We ran DFT (r2SCAN) on a Ga atom (bonded to 4 O; 3.72 Å from the defect) at an O vacancy (charge 0; the missing O was bonded to 1 In, 1 Ga and 2 Zn; nearest metals Zn at 1.6 Å, Zn at 1.7 Å, In at 2.1 Å, Ga at 2.9 Å and Ga at 3.7 Å) in amorphous mixed oxide of indium, gallium and zinc in the atomic proportions 1:1:2 (remark: such values missed their lab check; a learned potential made the glass; includes a lasting rearrangement of the glass) and found that its quadrupole coupling C_Q of ⁷¹Ga is -21.2 MHz and its field-gradient asymmetry η is 0.48.
We ran ωB97M-V//ωB97X-D3(BJ) on gaseous InCl2(NH3) (name: amminedichloroindium) and found that its change in the cation's energy on relaxing from the neutral's geometry is -1.16 eV and its change in the anion's energy on relaxing from the neutral's geometry is -0.79 eV.
We ran ωB97M-V//PBE0-D3(BJ) on the gas-phase reaction Al(CH3CH(CH3)O)(CH3)2 → Al(CH3)3 + CH3CHO (remark: not checked against measurements) and found that its reaction enthalpy at 298 K is 177.7 kJ/mol.
When the Al₃Ta(110) slab with one Cl atom substituted at the Ta site 4.0 Å below its Al-terminated surface (Cl displaced from the lattice site after relaxation) is calculated with rev-vdW-DF2, the height of Cl above the clean surface's top atoms is -3.78 Å, the displacement of Cl from the lattice site is 0.95 Å, the distance from Cl to the nearest Al is 2.40 Å, the Bader charge of Cl is -1.21 e and the largest displacement of a host atom is 0.27 Å.
We ran rev-vdW-DF2 on PF₃/Rh(211) (surface cell area 1.07 nm²) and found that its mean adsorption energy per adsorbate (negative if bound) (6.6 per nm²) is -1.35 eV.
We ran hybrid DFT (HSE06) on near-interface V_O for SiO₂ on the polar c-plane faces of 4H-SiC (0.7 Å into the amorphous SiO2 from interface 2, the C face, (000-1), of 4H-SiC against SiO2, at a site bonded to 1 C + 1 Si) (remark: one site in one model; one charge is only metastable; the defect moves or rebonds away from this site; this method missed its lab check) and found that its transition level above valence band of amorphous SiO2 (-1/-2) is 5.57 eV and its transition level below conduction band of amorphous SiO2 (-1/-2) is 1.90 eV.
When ZnI adsorbed on Mo(110) is calculated with rev-vdW-DF2 (remark: a bond is so stretched that an adsorbate may be little more than its pieces), the shortest bond from adsorbate Zn to surface Mo is 2.63 Å and the shortest bond from adsorbate I to surface Mo is 2.83 Å.
We ran r2SCAN+rVV10 on rev-vdW-DF2 geometries on single Cu atom on freestanding pristine monolayer TaS₂ in the 1H phase (remark: not checked against measurements; noisy, as this method makes the sheet falsely magnetic) and found that its barrier to pass through the sheet from where it lands is 3.29 eV.
When an F atom (bonded to C; one of 3 alike) of gaseous trifluoroacetylacetone (enol) (Htfac) (isolated molecule) is calculated with r2SCAN ΔSCF on r2SCAN+rVV10 geometries, the core-level F 1s binding energy (from the vacuum level, calibrated to one measured line) is 693.93 eV, the core-level F 1s binding-energy shift (relative to F bonded to H in gaseous HF) is -0.38 eV, the initial-state part of the F 1s shift (relative to F bonded to H in gaseous HF) is 1.21 eV and the final-state (screening) part of the F 1s shift (relative to F bonded to H in gaseous HF) is -1.59 eV.
When divanadium phosphide (Pnma, #62) (relaxed using the r2SCAN functional, b the shortest axis and c the longest) is calculated with DFT (r2SCAN), the mean Fermi velocity is 3.36 ×10⁵ m/s.
We ran scalar-relativistic PBE0 on an isolated pair of neutral Si and In atoms (lowest electronic state found, relative to the separate atoms) (remark: not checked against measurements) and found that its interaction energy (2 Å apart) is 0.024 eV and its interaction energy (2.2 Å apart) is -1.551 eV.
When an O atom (bonded to 4 In and 1 Zn; 3.76 Å from the defect) at an O vacancy holding one H (charge -1; as H on metal; the missing O was bonded to 2 Ga and 1 Zn; nearest metals Zn at 1.7 Å, Ga at 1.8 Å, Ga at 2.6 Å, Zn at 2.9 Å and In at 3.2 Å) in amorphous mixed oxide of indium, gallium and zinc in the atomic proportions 2:1:2 is calculated with HSE06 on r2SCAN geometries (remark: such values missed their lab check; a learned potential made the glass; it may ionize in a larger cell; metals trap two of the electrons, and in HSE06 such forms are almost never as stable as charge +1; includes a lasting rearrangement of the glass), the quadrupole coupling C_Q of ¹⁷O is 1.59 MHz.
When an O atom (bonded to 3 In and 1 Ga; 3.01 Å from the defect) at an O vacancy holding one H (charge +1; as H on metal; the missing O was bonded to 1 In and 2 Ga; nearest metals Ga at 1.7 Å, In at 2.2 Å, Ga at 2.8 Å, In at 3.4 Å and Ga at 3.6 Å) in amorphous In-Ga oxide (In:Ga = 1:1) is calculated with DFT (r2SCAN) (remark: not checked against measurements; a learned potential made the glass; includes a lasting rearrangement of the glass; without the cell's charged background, about 0.2 eV higher per unit of positive charge; with the core hole its sign may differ), the initial-state O 1s binding-energy shift (relative to its element's mean in the defect-free film) is 0.46 eV and the initial-state O 1s binding-energy shift (relative to the same atom without the defect) is -0.35 eV.
When NaCl-type MgO with 1 Be substituted for Mg per 16 formula units (coherent (001) layer, biaxial misfit strain u_m = +1%, Cm phase, pseudo-cubic axes ordered a ≤ b) is calculated with DFT (PBEsol) (remark: the same calculation in PBEsol on the r2SCAN+rVV10 structure missed its lab check), the optical permittivity along a is 3.22, the optical permittivity along b is 3.22 and the optical permittivity along c is 3.19.
When LaAg₃Al₂ (P6/mmm, #191) (after r2SCAN structural relaxation) is calculated with hybrid DFT (HSE06), the product ρλ of resistivity and mean free path (constant mean free path, along a) is 16.5 ×10⁻¹⁶ Ω m², the product ρλ of resistivity and mean free path (constant mean free path, along c) is 11.5 ×10⁻¹⁶ Ω m² and the product ρλ of resistivity and mean free path (constant mean free path, from the conductivity's mean over directions) is 14.4 ×10⁻¹⁶ Ω m².
When P_O in magnesium oxide (charge +2, spin 1/2, about C2 symmetry, nucleus: P with 1 O at 1.74 Å and 4 Mg at 2.24 to 2.41 Å, part of the defect and with the most spin) is calculated with DD-PBE0 on HSE06 geometries (remark: this charge is never the stable one), the net spin on the atom (in its Voronoi cell) is 0.589 electrons.
When a Hf atom (in Cl3Hf; bonded to 3 Cl, and to 2 O of the surface) of the adsorbed product of the step HfCl4 → HfCl3* + Cl* on bare monoclinic ZrO2(-111) (coverage 0.75 per nm²) is calculated with r2SCAN on r2SCAN+rVV10 geometries (remark: the product may have lower forms), the Bader charge of Hf (ground state) is 2.43 e, the Bader charge of Hf (with the core hole, counting its charge) is 2.48 e and the adsorbate's gain of Bader electrons with the core hole (which overstates the charge transfer) is 0.46.
When Mo(CO)6 adsorbed on a full inhibitor layer of CF3COOH (bound by CF3COOH → C2OF3* + O* + ½ H2; 3.4 per nm²), less one molecule per cell, on bare W(110) (1.48 nm² cell) is calculated with transition-state theory on optB88-vdW//r2SCAN+rVV10 (remark: not checked against measurements; the adsorbed precursor has a lower state, perhaps behind a barrier; with estimated vibrations), the Arrhenius activation energy of molecular desorption (250 °C) is 1.02 eV, the log10 of the rate constant of molecular desorption in s⁻¹ (150 °C) is 7.4, the log10 of the rate constant of molecular desorption in s⁻¹ (250 °C) is 9.7 and the log10 of the rate constant of molecular desorption in s⁻¹ (350 °C) is 11.3.
When a Zn atom (bonded to 3 O; to 4 O without the defect; 1.81 Å from the defect) at an O vacancy (charge 0; the missing O was bonded to 1 Ga and 2 Zn; nearest metals Ga at 1.6 Å, Zn at 1.7 Å, Zn at 1.8 Å, In at 3.0 Å and Ga at 3.4 Å) in amorphous mixed oxide of indium, gallium and zinc in the atomic proportions 5:1:3 is calculated with DFT (r2SCAN) (remark: such values missed their lab check; a learned potential made the glass), the quadrupole coupling C_Q of ⁶⁷Zn is -24.2 MHz and the field-gradient asymmetry η is 0.56.
When the first intermediate in the aqueous cleavage of the Ti-O bond of Ti(OH)3-OSi(OH)3 (a cluster model of a silicate of Ti) by HF (3 further explicit waters, etchant at 1 mol/L, a path on which the metal first binds the new group; at this point: with the bond whole and a new group other than water on the metal) is calculated with B3LYP-D4/C-PCM, the Ti-O distance (bond to the leaving group) is 1.814 Å, the Ti-F distance (new bond) is 1.824 Å and the angle between the new bond and the bond to the leaving group is 123 degrees.
We ran r2SCAN + T-matrix and Boltzmann transport on Y_C in cubic diamond (carbon) (1 × 10²⁰ cm⁻³ neutral defects, each with 1 unpaired spin) (remark: this method missed its lab check; leaves out scattering by the defect's spin or reorientation; rough, as a distortion around the defect is nearly unstable) and found that its lattice thermal conductivity at 300 K (with only the defect's mass change) is 565 W/(m K) and its lattice thermal conductivity at 300 K (with only the defect's force-constant change) is 406 W/(m K).
We ran DFT (r2SCAN) on H_i in a melt-quenched a-InGaZnO₄ model, dT/dt = -3 K/ps during the quench (hydroxyl on Ga and Zn (O–metal distances 1.84 and 2.00 Å in that order), charge -1, closest O to H outside the hydroxyl at 1.63 Å) (remark: a learned potential made the glass; this method's wavenumbers just missed their lab check) and found that its harmonic O-H stretch wavenumber is 2963 cm-1, its O-H bond length is 1.001 Å and its Bader charge of H is 0.61 e.
We ran a collision-limit estimate on ωB97M-V//PBE0-D3(BJ) on the gas-phase reaction Li(iPr-fmd) → Li + iPr-fmd (iPr-fmd: N,N'-diisopropylformamidinato) (remark: not checked against measurements) and found that its log10 of an upper bound on the high-pressure rate constant in s⁻¹ (200 °C) is -25.2, its log10 of an upper bound on the high-pressure rate constant in s⁻¹ (300 °C) is -17.8 and its log10 of an upper bound on the high-pressure rate constant in s⁻¹ (400 °C) is -12.6.
When the reaction BC* → B* + C* on Al/Ni-terminated NiAl(110) is calculated with rev-vdW-DF2 (remark: the saddle has no imaginary mode on a rigid slab), the B-C distance in the transition state (breaking bond) is 2.44 Å, the net Bader charge on the adsorbate in the transition state is -2.66 e and the zero-point correction to the forward barrier is -0.04 eV.
When rutile SnO2 (stress-free, space group P42/mnm) is calculated with r2SCAN+rVV10 (remark: not checked against measurements), the mean bond length of Sn is 2.061 Å and the effective coordination number of Sn is 6.
When As_Ge in α-germanium telluride (dopant-favourable growth limit, (Δμ_As, Δμ_Ge) = (-0.05, -0.08) eV with respect to the elements) is calculated with r2SCAN+rVV10 with HSE06 band edges (remark: not checked against measurements), the formation energy with Fermi level at valence band top (charge +1) is 0.23 eV, the formation energy with Fermi level at valence band top (charge 0) is 0.84 eV and the formation energy with Fermi level in mid gap is 0.59 eV.
We ran rev-vdW-DF2 on an adlayer of CH on Si/Ti-terminated Ti5Si3(0001) (1.44 nm² cell) (remark: not checked against measurements; the surface itself rearranges) and found that its mean formation energy per adsorbate (9.0 per nm², against CH4(g) and H2(g)) is 1.14 eV.
When the dissociation of adsorbed CH₃O into adsorbed CH₃ and O on Mo/N-terminated β-Mo₂N(001) is calculated with harmonic transition-state theory on rev-vdW-DF2 (remark: this method missed its lab check on barriers), the log10 of the forward rate constant in s⁻¹ (200 °C) is -0.4, the log10 of the forward rate constant in s⁻¹ (300 °C) is 1.9, the log10 of the forward rate constant in s⁻¹ (400 °C) is 3.6 and the log10 of the backward rate constant in s⁻¹ (300 °C, per site at unit coverages) is -4.4.
We ran HSE06 ΔSCF on r2SCAN+rVV10 geometries on a surface Hf atom (bonded to 6 O, and to S of the adsorbate; 1.6 Å below the adsorbate-free surface's top heavy atom) beside intact adsorbed thiophene on monoclinic HfO₂(-111) hydroxylated to 2.3 bridged and 2.3 terminal OH groups/nm² (coverage = 0.76/nm2) (remark: its lab check passed, but had no case like this; less sure for a transition metal in a compound) and found that its core-level Hf 4f7/2 binding-energy shift (relative to the substrate's own line) is 0.23 eV.
When the asymmetric 48.2° grain boundary (5 -7 1)/(-1 -1 1) (Σ15) in L12 Al3Sc is calculated with DFT (r2SCAN), the excess volume per area is 0.37 Å, the shortest Al-Al distance is 2.54 Å, the shortest Al-Sc distance is 2.68 Å and the shortest Sc-Sc distance is 3.16 Å.
When the reaction CF3CCHC(CF3)O* → CF3CCHC(CF2)O* + F* on Al-terminated θ-CuAl2(001) is calculated with harmonic transition-state theory on optB88-vdW//rev-vdW-DF2 (remark: the same calculation in rev-vdW-DF2 missed its lab check on barriers), the log10 of the backward rate constant in s⁻¹ (300 °C, per site at unit coverages) is -8.7.
We ran transition-state theory on rev-vdW-DF2//r2SCAN+rVV10 on the reaction HfCp(NMe2)3 → C11H22HfN3* + H* (by C-H scission; HfCp(NMe2)3 = (cyclopentadienyl)tris(dimethylamido)hafnium) at a full inhibitor layer of methanesulfonic acid (bound by MeSO3H → CH3SO3* + ½ H2; 5.7 per nm²), less one molecule per cell, on clean Ru(0001) surface (10 Pa gas pressure, 1.57 nm² cell) (remark: not checked against measurements; a product has no bond to the surface, and might desorb; the inhibitors move aside, over an unknown barrier; with estimated vibrations) and found that its log10 of the reverse rate constant in s⁻¹ (250 °C) is -1.7.